DFT results

Within RPBE//rev-vdW-DF2, CH3CH2OH* → CH2CH2OH* + H* on Cp-precovered Mo(110) (2.3 Cp/nm²) (cell cross-section 1.75 nm^2) (remark: the clean surface's cell may differ in width) is found to have a transition-state destabilisation relative to the clean surface, both energies referenced to the gas (positive = less stable) of 0.61 eV.
Within RPBE//rev-vdW-DF2, the reaction CoCp(CO)2* → Co(cyclo[CCHCHCHCH])(CO)2* + H* on Co/Si-terminated CoSi(100) precovered with 14.1 Si per nm² (1.56 nm² cell) (remark: the barrier may be too high, as the path starts above the reactants' lowest state; the surface itself rearranges; it binds differently on the clean surface) is found to have a transition-state destabilisation relative to the clean surface, both energies referenced to the gas (positive = less stable) of 1.79 eV.
the reaction Ru(acac)3* → Ru(acac)2* + acac* on Ru(0001) precovered with 5.7 NH per nm² (1.59 nm² cell, acac: acetylacetonate) was studied in optB88-vdW//rev-vdW-DF2 (remark: the same calculation in rev-vdW-DF2 missed its lab check on clean surfaces' barriers; the barrier may be far too high, as the path may not begin at the reactant's lowest pose; DFT didn't follow the whole path; the clean surface's value is doubtful), where its transition-state destabilisation relative to the clean surface, both energies referenced to the gas (positive = less stable) equals 1.51 eV.
Within rev-vdW-DF2, the reaction Rh(EtCp)(chd)* → Rh(chd)* + (EtCp)* on Rh(211) precovered with 1.1 (EtCp) per nm² (1.78 nm² cell, chd: 1,3-cyclohexadiene) (remark: this method missed its lab check on clean surfaces' barriers; DFT didn't follow the whole path; the clean surface's value is doubtful) is found to have a transition-state destabilisation relative to the clean surface, both energies referenced to the gas (positive = less stable) of 0.33 eV.
the reaction SiH3CH3* → CH3* + SiH3* on Si-terminated MnP-type RhSi(011) (axes b < a < c) precovered with 4.4 PF3 per nm² (cell cross-section 1.58 nm^2) was studied in RPBE//rev-vdW-DF2 (remark: only an estimate, as no saddle converged; it binds differently on the clean surface), where its transition-state destabilisation relative to the clean surface, both energies referenced to the gas (positive = less stable) equals 1.10 eV.
the reaction Ni(CH2CHCH2)(Cp)* → Ni(CH2CHCH)(Cp)* + H* on Ni/Si-terminated NiSi(111) precovered with 1.9 (Cp) per nm² (1.54 nm² cell) was studied in r²SCAN+rVV10//rev-vdW-DF2 (remark: the same calculation in rev-vdW-DF2 missed its lab check on clean surfaces' barriers; the clean surface was searched harder than the layer; the clean surface's cell may differ in width), where its transition-state destabilisation relative to the clean surface, both energies referenced to the gas (positive = less stable) equals -0.45 eV.
the reaction TiI4* + H* → TiI3* + HI* on Al-terminated Al3Ti(110) precovered with 17.1 H per nm² (1.4 nm² cell) was studied in optB88-vdW//rev-vdW-DF2 (remark: the same calculation in rev-vdW-DF2 missed its lab check on clean surfaces' barriers; the surface itself rearranges; the layer rearranges into a higher form than its reference, and a lower one may exist; close to its periodic image, so may depend on the cell's size; the search may have missed a lower arrangement of the layer; the clean surface's value is doubtful), where its transition-state destabilisation relative to the clean surface, both energies referenced to the gas (positive = less stable) equals 0.60 eV.
Within r²SCAN+rVV10//rev-vdW-DF2, the reaction SiH3N(CH3)2* → SiH2N(CH3)2* + H* on Si-terminated CoSi2(111) precovered with 2.7 Me-amd per nm² (1.49 nm² cell, Me-amd: N,N'-dimethylacetamidinate) (remark: the same calculation in rev-vdW-DF2 missed its lab check on clean surfaces' barriers; the layer has a lower arrangement that the search missed; the clean surface was searched harder than the layer; it binds differently on the clean surface; the clean surface's cell may differ in width; the clean surface's value is doubtful) is found to have a transition-state destabilisation relative to the clean surface, both energies referenced to the gas (positive = less stable) of 0.97 eV.